DFT results

- gas-phase dissociation GeF(dmamp) → GeF + dmamp, dmamp: 1-dimethylamino-2-methyl-2-propoxo: B2GP-PLYP-D3(BJ)//ωB97X-D3(BJ) (remark: not checked against measurements) bond strength (BDE, 0 K) 4.95 eV